splitting of surface-bound Si2H6 into 2 surface-bound SiH3 fragments on molybdenum(110) with a pre-existing oxygen coverage of 10.7 atoms per nm², in-plane cell area 1.12 nm² by optB88-vdW//rev-vdW-DF2 (remark: the same calculation in rev-vdW-DF2 missed its lab check on clean surfaces' barriers; the layer rearranges into a higher form than its reference, and a lower one may exist; an adsorbed state may be short-lived; the layer has a lower arrangement that the search missed) -> reverse reaction barrier with respect to separately adsorbed products 1.77 eV